DFT (r2SCAN) run on Sc3ZrC2N2 (P4/mmm) finished: density = 4.74 g/cm³, energy above competing phases = 126 meV/atom, cohesive energy = 6.69 eV/atom, states at Fermi level = 0.29 per eV per atom
DFT (r2SCAN) run on SiB4CP4 (R3m) finished: density = 2.99 g/cm³, energy above competing phases = 54 meV/atom, cohesive energy = 5.45 eV/atom
r²SCAN+rVV10 run on PtSi2S6 (P-31m) finished: density = 4.38 g/cm³, energy above competing phases = 17 meV/atom, cohesive energy = 4.45 eV/atom
DFT (r2SCAN) run on VO (R-3) finished: density = 5.53 g/cm³, energy above competing phases = 22 meV/atom, cohesive energy = 6.00 eV/atom [experimental value: VO (cubic, Fm-3m): cohesive energy 6.1555 eV per atom (0 K); VO (rock-salt, Fm-3m): density 5.758 g/cm³ (287 K)]
r²SCAN+U run on MnSeO3 (Pnma) finished: density = 4.87 g/cm³, energy above competing phases = 10 meV/atom
DFT (PBEsol) run on MgNb6O16 (Cm) finished: density = 5.15 g/cm³, energy above competing phases = 38 meV/atom
DFT (r2SCAN) run on SnSi4 (R-3m) finished: density = 3.36 g/cm³, energy above competing phases = 110 meV/atom, cohesive energy = 4.28 eV/atom
DFT (r2SCAN) run on TiNbO3 (R-3) finished: density = 5.71 g/cm³, cohesive energy = 6.72 eV/atom, states at Fermi level = 0.136 per eV per atom
DFT (r2SCAN) run on Zn3GaAl4 (R3m) finished: density = 4.99 g/cm³, energy above competing phases = 38 meV/atom, cohesive energy = 2.67 eV/atom, states at Fermi level = 0.33 per eV per atom
DFT (r2SCAN) run on TiP-type HfP (P6_3/mmc) finished: density = 9.68 g/cm³, energy above competing phases = -151 meV/atom, cohesive energy = 6.31 eV/atom, states at Fermi level = 0.27 per eV per atom [experimental value: density 9.742 g/cm³ (X-ray)]
r²SCAN+rVV10 run on CaCdSe2 (R-3m) finished: density = 5.32 g/cm³, energy above competing phases = 56 meV/atom, cohesive energy = 3.71 eV/atom
DFT (r2SCAN) run on Li6TaTe3SeI3 (R3) finished: density = 4.02 g/cm³, energy above competing phases = 55 meV/atom, cohesive energy = 3.26 eV/atom
r²SCAN+rVV10 run on Cu3GeS4 (I-42m) finished: density = 4.58 g/cm³, energy above competing phases = -14 meV/atom, cohesive energy = 4.02 eV/atom, states at Fermi level = 0.58 per eV per atom
DFT (r2SCAN) run on RbBiMo2O8 (P21/c) finished: density = 5.48 g/cm³, energy above competing phases = -20 meV/atom, cohesive energy = 5.14 eV/atom
DFT (PBEsol) run on Ti3O4F (Cmcm) finished: density = 3.99 g/cm³, energy above competing phases = 164 meV/atom, states at Fermi level = 0.62 per eV per atom
DFT (r2SCAN) run on SnBrF (Pna2_1) finished: density = 4.67 g/cm³, energy above competing phases = -2 meV/atom, cohesive energy = 3.46 eV/atom
r²SCAN+U run on AgCuO2 (C2/m) finished: density = 7.08 g/cm³, energy above competing phases = 48 meV/atom, states at Fermi level = 0.13 per eV per atom
DFT (r2SCAN) run on CaHfV2O8 (I-4) finished: density = 5.57 g/cm³, energy above competing phases = 12 meV/atom, cohesive energy = 6.44 eV/atom
DFT (r2SCAN) run on Bi2MgO6 (P321) finished: density = 7.77 g/cm³, energy above competing phases = 64 meV/atom, cohesive energy = 3.93 eV/atom
DFT (r2SCAN) run on Co3Ni2Pt (Cmmm) finished: density = 11.69 g/cm³, energy above competing phases = 24 meV/atom, cohesive energy = 4.92 eV/atom, states at Fermi level = 0.64 per eV per atom
DFT (r2SCAN) run on SiBC2 (P-4m2) finished: density = 3.06 g/cm³, energy above competing phases = 415 meV/atom, cohesive energy = 6.30 eV/atom, states at Fermi level = 0.28 per eV per atom
DFT (r2SCAN) run on Zr10Al9C16 (P6_3mc) finished: density = 5.20 g/cm³, energy above competing phases = 40 meV/atom, cohesive energy = 6.70 eV/atom, states at Fermi level = 0.14 per eV per atom
DFT (r2SCAN) run on HfTaMo2 (Fm-3m) finished: density = 13.24 g/cm³, energy above competing phases = 95 meV/atom, cohesive energy = 6.46 eV/atom, states at Fermi level = 1.14 per eV per atom
DFT (r2SCAN) run on BeWSiO6 (P312) finished: density = 6.88 g/cm³, energy above competing phases = 224 meV/atom, cohesive energy = 6.20 eV/atom
r²SCAN+U run on MgNiPd2O6 (Cmmm) finished: density = 6.27 g/cm³, energy above competing phases = 35 meV/atom
r²SCAN+U run on Mg9Ni16O32 (R3) finished: density = 4.96 g/cm³, energy above competing phases = 49 meV/atom
DFT (r2SCAN) run on Mo6OsGe (Pm-3) finished: density = 11.43 g/cm³, cohesive energy = 5.77 eV/atom, states at Fermi level = 0.974 per eV per atom
DFT (r2SCAN) run on B2PN (I-42d) finished: density = 3.21 g/cm³, energy above competing phases = 470 meV/atom, cohesive energy = 5.60 eV/atom
DFT (r2SCAN) run on SrMgAl4C4 (P2/m) finished: density = 3.44 g/cm³, energy above competing phases = 48 meV/atom, cohesive energy = 4.99 eV/atom
r²SCAN+rVV10 run on CaMgTe2 (R-3m) finished: density = 4.59 g/cm³, energy above competing phases = 34 meV/atom, cohesive energy = 3.70 eV/atom
r²SCAN+U run on α-Cu(IO3)2 finished: density = 5.19 g/cm³, energy above competing phases = -60 meV/atom [experimental value: density 5.275 g/cm³ (α, monoclinic)]
r²SCAN+U run on TaVO5 (P21/c) finished: density = 4.53 g/cm³, energy above competing phases = -38 meV/atom